The (100) facet of TaMo₆ (space group I4/mmm) (7.9 Å film) was studied in r²SCAN, where its electronic DOS in a window of about ±0.2 eV centered on the Fermi energy equals 0.974 states/eV per atom. Within GGA-PBEsol, the (100) facet of Ir₃CuZn₄ (space group I4/mmm) (8.4 Å film) is found to have an electronic DOS in a window of about ±0.2 eV centered on the Fermi energy of 0.549 states/eV per atom. YCoGa (space group P6̄2m) was studied in SOGGA, where its electronic DOS in a window of about ±0.2 eV centered on the Fermi energy equals 0.857 states/eV per atom. The (110) surface of ZrAgZn2 (space group Fm-3m) (11.3 Å film) was studied in LDA (VWN), where its electronic DOS in a window of about ±0.2 eV centered on the Fermi energy equals 0.579 states/eV per atom. Within optPBE-vdW, Pt₇ZnSi₂ (space group I4/mmm) is found to have an electronic DOS in a window of about ±0.2 eV centered on the Fermi energy of 0.413 states/eV per atom. Within GGA-PBEsol, HfTa4Ir5 (space group P4/mmm) is found to have an electronic DOS in a window of about ±0.2 eV centered on the Fermi energy of 0.752 states/eV per atom, a G_Hill of 101.3 GPa, a polycrystalline Young's modulus (Hill) of 271.7 GPa, an elastic stiffness coefficient c11 of 444.2 GPa, an elastic stiffness coefficient c12 of 172.3 GPa and an elastic stiffness coefficient c13 of 213.9 GPa. The (010) facet of Rh₃CuZn₂ (space group Cmmm) (18.9 Å film) was studied in r²SCAN, where its electronic DOS in a window of about ±0.2 eV centered on the Fermi energy equals 1.108 states/eV per atom. The (001) facet of Co₅Ni₂ (space group C2/m) (10.8 Å film) was studied in AM05, where its electronic DOS in a window of about ±0.2 eV centered on the Fermi energy equals 1.137 states/eV per atom, its spin polarisation near the Fermi level equals -71.79 % and its highest spin magnetic moment among all atomic sites equals 1.970 Bohr magnetons. Within HSE12, the (110) surface of Sc4PdGa3 (space group P4/mmm) (11.7 Å film) is found to have an electronic DOS in a window of about ±0.2 eV centered on the Fermi energy of 0.392 states/eV per atom. CoB (space group Pnma) was studied in PBEsol+SOC, where its electronic DOS in a window of about ±0.2 eV centered on the Fermi energy equals 0.194 states/eV per atom. Within GGA-PBEsol, Ca₂AuGa (space group Amm2) is found to have an electronic DOS in a window of about ±0.2 eV centered on the Fermi energy of 0.807 states/eV per atom and a Fermi-surface average of vF of 4.162 10⁵ m/s. The (101̄0) facet of Fe₃Al₂Si (space group P6₃/mmc) (8.3 Å film) was studied in r2SCAN+rVV10, where its electronic DOS in a window of about ±0.2 eV centered on the Fermi energy equals 0.468 states/eV per atom, its spin polarisation near the Fermi level equals -41.38 % and its highest spin magnetic moment among all atomic sites equals 2.636 Bohr magnetons. A (110) film of SrCa₄Mg (about 8 Å thick (on the ordered crystal's own axes)) was studied in GGA-PBEsol, where its electronic DOS in a window of about ±0.2 eV centered on the Fermi energy equals 1.260 states/eV per atom. Within r2SCAN-L, Sc₃O (space group R3̄c) is found to have an electronic DOS in a window of about ±0.2 eV centered on the Fermi energy of 1.111 states/eV per atom. Within SOGGA, the (110) facet of Ti₂Nb₂CN₃ (space group P4/mmm) (6.5 Å film) (remark: doubtful) is found to have an electronic DOS in a window of about ±0.2 eV centered on the Fermi energy of 0.475 states/eV per atom. Within r²SCAN, the (101̄0) facet of Ta₂PdAl₃ (space group P6₃/mmc) (13.4 Å film) is found to have an electronic DOS in a window of about ±0.2 eV centered on the Fermi energy of 0.533 states/eV per atom. The (100) facet of CaMnRuSi₂ (space group I4̄m2) (6.0 Å film) was studied in BEEF-vdW, where its electronic DOS in a window of about ±0.2 eV centered on the Fermi energy equals 0.636 states/eV per atom and its highest spin magnetic moment among all atomic sites equals 3.346 Bohr magnetons. Within GGA-PBEsol, a (100) film of Co₃PtPd₂ (about 11 Å thick (on the ordered crystal's own axes), with Ir for the outermost Pd) is found to have an electronic DOS in a window of about ±0.2 eV centered on the Fermi energy of 1.236 states/eV per atom, a spin polarisation near the Fermi level of -53.39 % and a highest spin magnetic moment among all atomic sites of 1.998 Bohr magnetons. A (11-20) film of WMoGe2 (about 10 Å thick) was studied in GAM, where its electronic DOS in a window of about ±0.2 eV centered on the Fermi energy equals 0.561 states/eV per atom. Within HISS, the (010) facet of Hf₃WC₄ (space group C2/m) (8.0 Å film) is found to have an electronic DOS in a window of about ±0.2 eV centered on the Fermi energy of 0.225 states/eV per atom. Within GGA-PBEsol, the (112̄0) facet of Au₅In₂Sb₂ (space group P3̄m1) (8.2 Å film) is found to have an electronic DOS in a window of about ±0.2 eV centered on the Fermi energy of 0.455 states/eV per atom. Within HSE12s, the (110) facet of Ir₂Ni₅Ga (space group Fmmm) (4.2 Å film) is found to have an electronic DOS in a window of about ±0.2 eV centered on the Fermi energy of 0.323 states/eV per atom, a spin polarisation near the Fermi level of 20.58 % and a highest spin magnetic moment among all atomic sites of 1.292 Bohr magnetons. Within GGA-PBEsol, the (101̄0) facet of Sc₆FeSe₂ (space group P6̄2m) (12.7 Å film) is found to have an electronic DOS in a window of about ±0.2 eV centered on the Fermi energy of 1.007 states/eV per atom. Within r²SCAN, LaPdGeN (space group P4/nmm) is found to have an electronic DOS in a window of about ±0.2 eV centered on the Fermi energy of 0.395 states/eV per atom. The (110) surface of Mg3HfAu4 (space group P4/mmm) (11.4 Å film) was studied in HSE, where its electronic DOS in a window of about ±0.2 eV centered on the Fermi energy equals 0.386 states/eV per atom. MoPt₂Cu (space group P4/mmm) was studied in r²SCAN, where its electronic DOS in a window of about ±0.2 eV centered on the Fermi energy equals 0.540 states/eV per atom and its Fermi-surface average of vF equals 5.407 10⁵ m/s. Within WC, Ti₃S (space group Cmcm) is found to have an electronic DOS in a window of about ±0.2 eV centered on the Fermi energy of 0.772 states/eV per atom. Within HISS, Hf₄GeC₂Bi (space group P6̄m2) is found to have an electronic DOS in a window of about ±0.2 eV centered on the Fermi energy of 0.337 states/eV per atom. Within r²SCAN, the (110) facet of MoP (space group I4₁md) (4.5 Å film) is found to have an electronic DOS in a window of about ±0.2 eV centered on the Fermi energy of 0.855 states/eV per atom. A (101) film of EuAgSeF (about 11 Å thick, with Te for the outermost Se) was studied in GGA-PBEsol (remark: doubtful), where its electronic DOS in a window of about ±0.2 eV centered on the Fermi energy equals 2.037 states/eV per atom. The (010) facet of CaY₅Se₆ (space group C2/m) (18.1 Å film) was studied in BEEF-vdW, where its electronic DOS in a window of about ±0.2 eV centered on the Fermi energy equals 0.547 states/eV per atom. The (101̄0) facet of ReB2-type RuB₂ (10.0 Å film) was studied in v2-sregTM, where its electronic DOS in a window of about ±0.2 eV centered on the Fermi energy equals 0.367 states/eV per atom.